Calculated properties

## NaNi3H6 (C2/m)
DFT-r2SCAN results
rigidity modulus: 23 GPa
E: 60 GPa

## monoclinic La8Zn7C8As (No. 8)
DFT-r2SCAN results
rigidity modulus: 29 GPa
E: 76 GPa